Simulation summary

HSE06 gives C replacing F (C_F) in rhombohedral aluminum trifluoride a distance between C and its nearest neighbor F in the +3 charge state of 1.24 Å, a magnitude of the C displacement from its lattice site for defect charge +3 of 1.77 Å, a distance between C and its nearest neighbor F in the +2 charge state of 1.39 Å, a magnitude of the C displacement from its lattice site for defect charge +2 of 1.58 Å, a distance between C and its nearest neighbor F in the +1 charge state of 1.34 Å and a magnitude of the C displacement from its lattice site for defect charge +1 of 0.57 Å.
DD-RSH-CAM gives a C interstitial defect (C_i) in calcium fluoride (Fm-3m, no. 225) a distance between C and its nearest neighbor F in the +2 charge state of 1.39 Å, a distance between C and its nearest neighbor F in the +1 charge state of 1.42 Å, a distance between C and its nearest neighbor F in the 0 charge state of 1.36 Å, a distance between C and its nearest neighbor F in the -1 charge state of 1.52 Å, a distance between C and its nearest neighbor Ca in the -2 charge state of 2.27 Å and a distance between C and its nearest neighbor Ca in the -3 charge state of 2.14 Å.
HSE06 gives C replacing F (C_F) in rutile magnesium fluoride (P4_2/mnm, no. 136) (remark: this charge state isn't settled) a distance between C and its nearest neighbor F in the +1 charge state of 1.45 Å, a magnitude of the C displacement from its lattice site for defect charge +1 of 0.66 Å, a distance between C and its nearest neighbor Mg in the -2 charge state of 2.05 Å, a magnitude of the C displacement from its lattice site for defect charge -2 of 0.91 Å, a distance between C and its nearest neighbor Mg in the -3 charge state of 2.08 Å and a magnitude of the C displacement from its lattice site for defect charge -3 of 1.27 Å.